Computed values

| compound | symmetry | method | formation energy [eV/atom] |
|---|---|---|---|
| Rb4MgP2 | No. 166 | r2SCAN+SOC | -0.44 |
| CaAlF6 | Fm-3m | vdW-DF3-opt1 | -3.27 |